Simulation summary

r²SCAN gives Nb₃CaSe₆ [P6₃/mcm] a Nb 4d orbital occupancy per atom of 4.2, a Nb 4d-band center vs. EF (occupied states) of -2.56 eV, a Se 4p orbital occupancy per atom of 4.5 and a Se 4p-band center vs. EF (occupied states) of -3.30 eV.
r²SCAN gives Pd₆Fe₂Mn [C2/m] a Mn 3d orbital occupancy per atom of 5.5, a Mn 3d-band center vs. EF (occupied states) of -3.01 eV, a Fe 3d orbital occupancy per atom of 6.4, a Fe 3d-band center vs. EF (occupied states) of -3.78 eV, a Pd 4d orbital occupancy per atom of 9.4 and a Pd 4d-band center vs. EF (occupied states) of -3.07 eV.